Calculated properties

Formula & Case & Theory & Remark & Result \\
\hline
the aqueous cleavage of the Si-F bond of Si(OH)3-F by water (helped by NH3) & 3 further explicit waters, etchant at 1 mol/L, associative path & PBE0-D3(BJ)/SMD//B3LYP-D4 & this method missed its lab check & Gibbs free energy of association of the separated reactants into the reactant complex at 25 °C 6.0 kJ/mol; ΔG of TS1 for Si-O bond formation at 25 °C with respect to the separate reactants 38.3 kJ/mol; free energy of intermediate 1 (adduct) at 25 °C with respect to the separated reactants 22.1 kJ/mol; ΔG of TS2 vs. separated reactants (H transfer, 25 °C) 28.3 kJ/mol; ΔG(separated reactants → adduct Int2) at 25 °C 10.8 kJ/mol; ΔG‡ for Si-F bond cleavage via TS3 measured from the separated reactants at 25 °C 30.9 kJ/mol \\
Si–Si bond cleavage in the SiGe cluster model Si(GeH$_3$)(SiH$_3$)(OH)-SiH$_3$ by F⁻ in aqueous solution & 3 additional explicit water molecules, 1 M etchant, associative mechanism & LC-ωPBE-D3(BJ)/SMD//B3LYP-D4 & this method missed its lab check & Gibbs free energy of association of the separated reactants into the reactant complex at 25 °C 21.1 kJ/mol; ΔG of TS1 for Si-F bond formation at 25 °C with respect to the separate reactants 56.1 kJ/mol; free energy of intermediate 1 (adduct) at 25 °C with respect to the separated reactants 39.2 kJ/mol; free energy of the second transition state (Si–Si bond breaking) with respect to the isolated reactants at 25 °C 89.8 kJ/mol; Gibbs energy of the 2nd intermediate with respect to the infinitely separated reactants at 25 °C (bond ruptured, new group attached to the centre) 76.9 kJ/mol; ΔG(separated reactants → product complex) at 25 °C -39.5 kJ/mol \\
aqueous cleavage of the Ge-F bond of [GeF5-F]²⁻ by water (helped by HF) & dissociative route in 1 M etchant with 3 extra explicit solvent waters & PBE0-D3(BJ)/SMD//B3LYP-D4 & this method missed its lab check; continuum solvation is poor at so high a charge & Gibbs free energy of association of the separated reactants into the reactant complex at 25 °C 8.2 kJ/mol; Gibbs energy of the first transition state relative to the separated reactants (Ge-F breaks and H transfer, 25 °C) 79.0 kJ/mol; G$_{rel}$ of the intermediate (bond cleaved without replacement, T = 25 °C, isolated reactants as zero) 68.7 kJ/mol; ΔG(separated reactants → product complex) at 25 °C 23.1 kJ/mol \\
aqueous-phase scission of the silicon–oxygen bond in Si(OH)F$_2$-OSiH$_3$ (a molecular model for SiO$_2$) by HCl & 1 M pre-complexed etchant, +3 explicit H2O, associative route & r²SCAN-D4/SMD//B3LYP-D4 & this method missed its lab check & Gibbs free energy of association of the separated reactants into the reactant complex at 25 °C 14.4 kJ/mol; ΔG of TS1 for Si-Cl bond formation at 25 °C with respect to the separate reactants 51.6 kJ/mol; ΔG(INT) vs. separated reactants (adduct, 25 °C) 47.9 kJ/mol; free energy of the second transition state (Si–O bond breaking and hydrogen transfer) with respect to the isolated reactants at 25 °C 89.0 kJ/mol; ΔG(separated reactants → product complex) at 25 °C 54.1 kJ/mol \\